Formula	Symmetry	Case	Functional	Result	expt.
Ti2AsPSe8	C2/m	-2.4% biaxial strain in the (001) plane	rev-vdW-DF2	density of states within about 0.4 eV of the Fermi energy 0.390 states/eV per atom; strain energy 7.258 meV atom⁻¹; direction-averaged in-plane stress σ$_{ip}$ (positive for tension) -2.314 GPa	-
MnN	I4/mmm	-1% biaxial strain in the (001) plane	PBEsol+SOC	density of states within about 0.4 eV of the Fermi energy 0.578 states/eV per atom; maximum spin magnetic moment on a single atom 2.852 μB; maximum magnitude of the site-projected orbital moment 0.004 μB	unstrained MnN (θ, tetragonally distorted rocksalt, I4/mmm): ordered moment 3.3 μB (for Mn, 298 K, neutron powder diffraction)
Ni$_6$CuAgGa$_4$	I4/mmm	+3% biaxial strain in the (100) plane	MS-B86bl	density of states within about 0.4 eV of the Fermi energy 0.512 states/eV per atom	-
NbPt4Se8Te2	P3m1	at 1 GPa	MS0	density of states within about 0.4 eV of the Fermi energy 0.311 states/eV per atom	-
Mn$_{12}$Si$_5$	R32	-	DFT (PBEsol)	density of states within about 0.4 eV of the Fermi energy 1.019 states/eV per atom; spin polarization near the Fermi level 6.17 %; maximum spin magnetic moment on a single atom 1.707 μB	-
Ti$_2$MoRh	Fm$\bar{3}$m	-	optB86b-vdW	density of states within about 0.4 eV of the Fermi energy 0.818 states/eV per atom	-
RhPdIn$_2$	P4/mmm	started as P4/mmm (form 1)	r²SCAN-L	density of states within about 0.4 eV of the Fermi energy 0.458 states/eV per atom	-
TaWO$_5$	C2/c	-	HSE06 hybrid DFT	density of states within about 0.4 eV of the Fermi energy 0.281 states/eV per atom	-